Simulation summary

At the r2SCAN molecular dynamics level, the recoil ejection of HfBr from the surface of Br-substituted a-HfO<sub>2</sub> that started with 6.7 OH per nm², with 0.8 Br per nm² replacing OH (simulated at 0 K in a 1.19 nm² cell, one trajectory: HfBr (6 Hf-O bonds to the surface, Hf 2.37 Å below the highest atom) kicked as a whole along the outward normal with 15.79 eV, the departing fragment being the kicked atoms plus any ligands held on them, less any that have broken away) (remark: may be off, as the trajectory didn't conserve energy well; a learned potential made the glass) shows a kinetic energy associated with the fragment's normal velocity at 150.11 fs of 2.92 eV, a kinetic energy associated with the fragment's normal velocity at 184.43 fs of 3.10 eV, a kinetic energy associated with the fragment's normal velocity at 214.43 fs of 3.96 eV, a kinetic energy associated with the fragment's normal velocity at 243.85 fs of 3.79 eV and a kinetic energy associated with the fragment's normal velocity at 274.93 fs of 3.14 eV.

According to r2SCAN molecular dynamics, the recoil ejection of SiI from the surface of H/Si(111) (initially one H atop each surface Si) with 7.8 × 10¹⁴ cm⁻² of the H replaced by I (kick along the outward normal to the group SiI as a whole, which has 3 Si-Si bonds to the surface and whose Si lies 2.45 Å below the highest atom, 1.15 nm² cell at 0 K, one trajectory after a recoil of 29.07 eV, the departing fragment being the kicked atoms with any ligands that hung on them, less any that have broken away) has a kinetic energy associated with the fragment's normal velocity at 8.79 fs of 28.26 eV, a kinetic energy associated with the fragment's normal velocity at 17.8 fs of 26.36 eV, a kinetic energy associated with the fragment's normal velocity at 26.89 fs of 24.55 eV, a kinetic energy associated with the fragment's normal velocity at 36.05 fs of 23.33 eV, a kinetic energy associated with the fragment's normal velocity at 45.33 fs of 22.57 eV and a kinetic energy associated with the fragment's normal velocity at 54.75 fs of 21.85 eV.

At the r2SCAN molecular dynamics level, the recoil ejection of Si(OH)2 from the surface of siloxane-bridged (0001) face of α-quartz SiO<sub>2</sub>, starting bare, with an added HF loading of 4.9 per nm² (simulated at 0 K in a 1.44 nm² cell, one trajectory: Si(OH)<sub>2</sub> (2 Si-O bonds to the surface, Si 1.32 Å below the highest atom) kicked as a whole along the outward normal with 19.47 eV, the departing fragment being the kicked atoms plus any ligands held on them, less any that have broken away) shows a kinetic energy associated with the fragment's normal velocity at 6.94 fs of 16.79 eV, a kinetic energy associated with the fragment's normal velocity at 14.11 fs of 12.58 eV, a kinetic energy associated with the fragment's normal velocity at 23.1 fs of 8.20 eV, a kinetic energy associated with the fragment's normal velocity at 34.56 fs of 4.25 eV, a kinetic energy associated with the fragment's normal velocity at 54.28 fs of 0.80 eV and a kinetic energy associated with the fragment's normal velocity at 81.61 fs of 0.60 eV.

At the r2SCAN molecular dynamics level, the recoil ejection of AlBr2 from the surface of Br/Al(111) at a coverage of 4.8 atoms/nm² (kick along the outward normal to the group AlBr2 as a whole, which has 1 Al-Al and 1 Al-Br bonds to the surface and whose Al lies 0.98 Å below the highest atom, 0.83 nm² cell at 0 K, one trajectory after a recoil of 4.764 eV, the departing fragment being the kicked atoms with any ligands that hung on them, less any that have broken away) shows a kinetic energy associated with the fragment's normal velocity at 23.44 fs of 4.37 eV, a kinetic energy associated with the fragment's normal velocity at 50.71 fs of 3.63 eV, a kinetic energy associated with the fragment's normal velocity at 77.98 fs of 2.86 eV, a kinetic energy associated with the fragment's normal velocity at 105.25 fs of 2.12 eV, a kinetic energy associated with the fragment's normal velocity at 144.21 fs of 1.29 eV and a kinetic energy associated with the fragment's normal velocity at 194.86 fs of 0.81 eV.